Calculated properties

Crystal & Symmetry & Case & Functional & Remark & Result \\
\hline
BaPbHfZrO6 & Cm, no. 8 & - & DFT-LDA & doubtful: the cell and its end members may not have kept one structure & BaPbHf2O6–BaPbZr2O6 mixing energy (Imm2 endmembers as reference) 0.535 meV per atom \\
HfFeRhIn & F-43m, no. 216 & neutral hafnium on the indium site, 32-atom cell & DFT (PBEsol) & - & N(E) within ~0.4 eV of EF 0.507 states/eV per atom \\
Hf6In2N & P-3m1 & (10-10) surface, 10.8 Å film & HSE06 hybrid DFT & doubtful: it includes the strain energy of another functional's geometry & γ_surf 1.61 J m⁻² \\
Hf3Zr2S4Se6 & - & freestanding sheet & DFT (PBEsol) & - & VBM depth below vacuum 5.69 eV \\
BaSbAs & P21/m, no. 11 & - & r²SCAN+SOC & doubtful: it includes the strain energy of another functional's geometry & enthalpy of formation -0.96 eV atom⁻¹ \\
SnC7 & P-43m, no. 215 & - & DFT-LDA & - & conduction-band effective mass 0.48 m0 \\
Ca3NiAl3Si2 & P-62m, no. 189 & (10-10) surface plane, 17.7 Å film & r²SCAN+rVV10 & - & computed VBM–CBM gap 0.00 eV \\
K2PdTe2 & Immm & - & DFT (PBEsol) & - & average volume per atom 31.8 Å^3/atom \\
SnGe5SeTe5 & Pm, no. 6 & substitutional bismuth on the tin site, 1 in 4 & SevenNet-l3i5 (machine-learned potential) & - & substitutional energy 0.25 eV \\
Fe2TiO5 & C2/c, no. 15 & substitutional tantalum on the titanium site, 1 in 4 & r2SCAN meta-GGA & - & total magnetization of the cell 0.951 μB; largest atomic spin magnetic moment 3.878 μB \\
Ti4Mo3Al9 & P4/mmm, no. 123 & substitutional tungsten on the titanium site (site 2 of 3), 1 in 8 & optB88-vdW & doubtful: it includes the strain energy of another functional's geometry & substitutional energy 1.03 eV \\
Ru5Rh2Al7 & P2/m, no. 10 & substitutional iron on the rhodium site, 1 in 4 & DFT (PBEsol) & - & substitutional energy 1.64 eV \\
TbIrSi3 & I4mm & - & HSE06 hybrid DFT & - & computed VBM–CBM gap 0.00 eV \\
Sb2AsS2 & C2/m & - & HSE06+D3(BJ) & - & computed VBM–CBM gap 0.60 eV \\
PtPd2Ni9 & P4/mmm, no. 123 & substitutional silver on the platinum site, 1 in 4 & r2SCAN meta-GGA & - & substitutional energy 1.31 eV \\
Y2ScAlN4 & I-4, no. 82 & - & DFT (PBEsol) & - & elastic constant C13 130.4 GPa; elastic constant C33 147.3 GPa; elastic constant C44 68.77 GPa; Voigt-Reuss-Hill Poisson ratio ν_VRH 0.380 \\